{"compound": "Sc4BiSb3Se4", "space_group": "I4mm", "method": "PBEsol", "volume [Å³/atom]": 23.5}
{"compound": "Sr2MgBi2", "space_group": "Cmc21", "method": "PBEsol", "volume [Å³/atom]": 34.6}
{"compound": "CdMgZnS3", "space_group": "Cc", "method": "OFR2", "remark": "doubtful: it includes the strain energy of another functional's geometry", "energy of mixing from CdZn2S3 and CdMg2S3 in the Cc structure [meV/atom]": 3.360}
{"compound": "Mg2VN3", "space_group": "C2/c", "method": "rev-vdW-DF2", "hole mass (harmonic mean over directions) [m_e]": 0.487}
{"compound": "YScGa2", "space_group": "Amm2", "method": "PBEsol", "remark": "without LO-TO splitting", "top optical phonon [cm-1]": 223}
{"compound": "Hf2TiSnC4", "space_group": "P3m1", "method": "mTASK", "calculated band gap [eV]": 1.67}
{"compound": "MoGa3", "space_group": "Pm-3m", "method": "r2SCAN", "net moment [μB/atom]": 0.38}
{"compound": "Ba3In4O9", "space_group": "R3", "method": "HSE06", "calculated smallest direct gap [eV]": 3.124}
{"compound": "Ca2SbI", "space_group": "R-3m", "method": "WC", "mean electron mass [m_e]": 0.41}
{"compound": "As3PO4F4", "space_group": "P1", "method": "HSE06+D3(BJ)", "volume [Å³/atom]": 16.5}
{"compound": "Sc3InN4", "space_group": "C2/m", "method": "r²SCAN+rVV10", "calculated band gap [eV]": 1.34}
{"compound": "Zn3STeSe", "space_group": "Cc", "method": "PBEsol", "highest zone-centre vibration of the computed cell [cm⁻¹]": 298.9, "energy of mixing from Zn3SSe2 and Zn3STe2 in the Cc structure [meV/atom]": 7.771, "hole mass (harmonic mean over directions) [m_e]": 0.262}
{"compound": "Ta2SiB", "space_group": "P63/mmc", "method": "r2SCAN", "phonon-limited resistivity at 300 K [μΩ cm]": 16.8}
{"compound": "TlBiSe2 (thallium bismuth selenide)", "space_group": "R3m", "method": "HSE06", "volume [Å³/atom]": 30.5}
{"compound": "Lu4Si3GeS4", "space_group": "I-42m", "method": "MACE-MPA-0 (machine-learned potential)", "volume [Å³/atom]": 18.8}
{"compound": "Ge2S3Te", "space_group": "Pmn21", "method": "OFR2", "calculated band gap [eV]": 0.00}